Calculated properties

At the r2SCAN meta-GGA level, Cu in an interstitial position in α-aluminum(III) oxide [R-3c] (lowest-energy configuration for each charge state) (remark: the supercell may bias an open shell's anisotropy; not checked against measurements) shows a slope of defect formation energy vs. (001) biaxial tensile strain, charge state +3, Fermi level at VBM of 52 meV/% and a slope of defect formation energy vs. tensile strain, uniaxial stress along [100], charge +3, Fermi level at the valence band edge of 18 meV/%. At the RPBE//rev-vdW-DF2 level, the reaction Ir(MeCp)(chd)(g) + 41/3 O2(g) → Ir(s) + 12 CO2(g) + 25/6 H2(g) + 10/3 H2O(g) (chd: 1,3-cyclohexadiene) (remark: this method missed its lab check, putting depositions too far uphill) shows a ΔE_el for the reaction of -55.32 eV, a reaction free energy ΔG(T = 200 °C, p_i = 1 bar for each gas) of -58.37 eV, a reaction free energy ΔG(T = 300 °C, p_i = 1 bar for each gas) of -58.93 eV and a reaction free energy ΔG(T = 400 °C, p_i = 1 bar for each gas) of -59.50 eV.